At the rev-vdW-DF2 with HSE06 band edges level, interstitial Ni in MgZnSe₂ (space group P-4m2) (ordered alloy, chemical potentials referenced to the elemental phases) (remark: a lower state may be missing; not checked against measurements) shows a formation energy with the Fermi level at midgap of 1.80 eV and a favoured charge state with the Fermi energy at the middle of the band gap of 0.00 e.
According to r²SCAN with HSE06 band edges, Li substituting for Te in α-tellurium dioxide (Δμi = 0 for all elements, relative to the elemental phases) (remark: not checked against measurements) has a formation energy with the Fermi level at midgap of -0.63 eV and a favoured charge state with the Fermi energy at the middle of the band gap of -3 e.
At the HSE06 level, interstitial Ni in GaAlSb₂ (space group P-4m2) (ordered alloy, chemical potentials referenced to the elemental phases) (remark: a lower state may be missing; a hybrid suits this metal reservoir poorly; not checked against measurements) shows a formation energy with the Fermi level at midgap of 1.01 eV, a favoured charge state with the Fermi energy at the middle of the band gap of 0.00 e, an E_form at the VBM (q = +1) of 0.72 eV and an E_form at the VBM (q = 0) of 1.01 eV.
According to HSE06, Sn substituting for Li in ferroelectric LN (Δμi = 0 for all elements, relative to the elemental phases) (remark: not checked against measurements) has a formation energy with the Fermi level at midgap of 0.19 eV.
At the HSE06 level, interstitial Cu in rutile titania (space group P4₂/mnm) (Δμi = 0 for all elements, relative to the elemental phases) (remark: a lower state may be missing; not checked against measurements) shows a formation energy with the Fermi level at midgap of 0.18 eV.
At the rev-vdW-DF2 with HSE06 band edges level, K on B's site in Al7BN8 (space group Cm) (an ordered alloy, with the pure elements as reservoirs) (remark: not converged with the cell's size; not checked against measurements) shows a formation energy with the Fermi level at midgap of 3.33 eV and a favoured charge state with the Fermi energy at the middle of the band gap of -2 e.
According to rev-vdW-DF2 with HSE06 band edges, Sr substituting for Ga in luzonite-type Ga₃AlAs₄ (ordered alloy, chemical potentials referenced to the elemental phases) (remark: not converged with the cell's size; not checked against measurements) has a formation energy with the Fermi level at midgap of 0.97 eV and a favoured charge state with the Fermi energy at the middle of the band gap of -1 e.
At the rev-vdW-DF2 with HSE06 band edges level, F substituting for Se in Ge₄SeS₃ (space group P-1) (ordered alloy, chemical potentials referenced to the elemental phases) (remark: not checked against measurements) shows a formation energy with the Fermi level at midgap of -1.69 eV and a favoured charge state with the Fermi energy at the middle of the band gap of 1 e.
At the HSE06 level, Ga substituting for Ge in Ge₄Se₃S (space group P-1) (ordered alloy, 2i site coordinated by 1 S and 2 Se, average bond length 2.53 Å, elemental reservoirs) (remark: not checked against measurements) shows a formation energy with the Fermi level at midgap of -0.21 eV, a favoured charge state with the Fermi energy at the middle of the band gap of -1 e, an E_form at the VBM (q = +1) of -0.43 eV, an E_form at the VBM (q = 0) of 0.02 eV and an E_form at the VBM (q = -1) of 0.53 eV.
At the rev-vdW-DF2 with HSE06 band edges level, Li substituting for Hf in 1T-hafnium disulphide (space group P-3m1) (Δμi = 0 for all elements, relative to the elemental phases) (remark: not checked against measurements) shows a formation energy with the Fermi level at midgap of 4.08 eV and a favoured charge state with the Fermi energy at the middle of the band gap of -3 e.
According to r²SCAN+rVV10 with HSE06 band edges, I substituting for S in hexagonal cadmium sulphide (Δμi = 0 for all elements, relative to the elemental phases) (remark: not converged with the cell's size; not checked against measurements) has a formation energy with the Fermi level at midgap of 0.28 eV and a favoured charge state with the Fermi energy at the middle of the band gap of 1 e.
At the HSE06 level, Be substituting for In in InAl₃P₄ (space group P-43m) (ordered alloy, chemical potentials referenced to the elemental phases) (remark: not checked against measurements) shows a formation energy with the Fermi level at midgap of 0.27 eV, a favoured charge state with the Fermi energy at the middle of the band gap of -1 e and an E_form at the VBM (q = -1) of 1.47 eV.
At the rev-vdW-DF2 with HSE06 band edges level, La substituting for Al in Ga₃AlP₄ (space group P-43m) (ordered alloy, chemical potentials referenced to the elemental phases) (remark: not converged with the cell's size; not checked against measurements) shows a formation energy with the Fermi level at midgap of 1.34 eV and a favoured charge state with the Fermi energy at the middle of the band gap of 0.00 e.
At the HSE06 level, Gd substituting for Zn in cubic zinc(II) selenide (Δμi = 0 for all elements, relative to the elemental phases) (remark: the guest's 4f shell is frozen; not checked against measurements) shows a formation energy with the Fermi level at midgap of -1.61 eV, a favoured charge state with the Fermi energy at the middle of the band gap of 1 e and an E_form at the VBM (q = +1) of -2.82 eV.
According to HSE06, Sr substituting for Li in LiNbO3-type lithium tantalate (Δμi = 0 for all elements, relative to the elemental phases) (remark: not checked against measurements) has a formation energy with the Fermi level at midgap of -1.28 eV, a favoured charge state with the Fermi energy at the middle of the band gap of 1 e, an E_form at the VBM (q = +1) of -3.99 eV and an E_form at the VBM (q = 0) of 1.21 eV.
At the rev-vdW-DF2 with HSE06 band edges level, vanadium substituting for B in cubic boron arsenide (space group F-43m) (Δμi = 0 for all elements, relative to the elemental phases) (remark: not checked against measurements) shows a formation energy with the Fermi level at midgap of 2.92 eV and a favoured charge state with the Fermi energy at the middle of the band gap of 0.00 e.
At the r²SCAN with HSE06 band edges level, interstitial K in Ta3N5 (space group Cmcm) (with the pure elements as reservoirs) (remark: a lower state may be missing; not checked against measurements) shows a formation energy with the Fermi level at midgap of 0.12 eV and a favoured charge state with the Fermi energy at the middle of the band gap of 1 e.
At the r²SCAN with HSE06 band edges level, Nb substituting for Ca in fluorite calcium fluoride (Δμi = 0 for all elements, relative to the elemental phases) (remark: not checked against measurements) shows a formation energy with the Fermi level at midgap of 3.63 eV and a favoured charge state with the Fermi energy at the middle of the band gap of 1 e.
At the HSE06 level, interstitial Pd in MgAl2O4 spinel (space group Fd-3m) (with the pure elements as reservoirs) (remark: a lower state may be missing; a hybrid suits this metal reservoir poorly; not checked against measurements) shows a formation energy with the Fermi level at midgap of 6.83 eV, a favoured charge state with the Fermi energy at the middle of the band gap of 1 e, an E_form at the VBM (q = +3) of -1.32 eV, an E_form at the VBM (q = +2) of 0.43 eV, an E_form at the VBM (q = +1) of 3.24 eV and an E_form at the VBM (q = 0) of 7.29 eV.
According to HSE06, H substituting for O in MgZnO₂ (space group Pmc2₁) (ordered alloy, 2a site coordinated by 2 Mg and 2 Zn at an average distance of 1.98 Å, chemical potentials set to those of the pure elements) (remark: not checked against measurements) has a formation energy with the Fermi level at midgap of 3.32 eV, a favoured charge state with the Fermi energy at the middle of the band gap of 1 e and an E_form at the VBM (q = +1) of 1.39 eV.
According to r²SCAN with HSE06 band edges, Fe substituting for Zn in MgZn₇Se₈ (space group F-43m) (ordered alloy, Wyckoff 24g, coordinated by 4 Se at an average 2.46 Å, chemical potentials set to the elemental phases (all Δμ = 0)) (remark: not checked against measurements) has a formation energy with the Fermi level at midgap of 1.18 eV and a favoured charge state with the Fermi energy at the middle of the band gap of 0.00 e.
At the rev-vdW-DF2 with HSE06 band edges level, Mg substituting for Bi in BiSbTe₃ (space group P2/m) (ordered alloy, chemical potentials referenced to the elemental phases) (remark: an unsure finite-size correction; not checked against measurements) shows a formation energy with the Fermi level at midgap of -1.18 eV and a favoured charge state with the Fermi energy at the middle of the band gap of -1 e.
At the r²SCAN with HSE06 band edges level, Au substituting for La in rhombohedral perovskite LAO (Δμi = 0 for all elements, relative to the elemental phases) (remark: not checked against measurements) shows a formation energy with the Fermi level at midgap of 10.08 eV and a favoured charge state with the Fermi energy at the middle of the band gap of -2 e.
At the r²SCAN with HSE06 band edges level, Rh substituting for In in wurtzite indium(III) nitride (space group P6₃mc) (Δμi = 0 for all elements, relative to the elemental phases) (remark: an unsure finite-size correction; not checked against measurements) shows a formation energy with the Fermi level at midgap of 1.65 eV and a favoured charge state with the Fermi energy at the middle of the band gap of 2 e.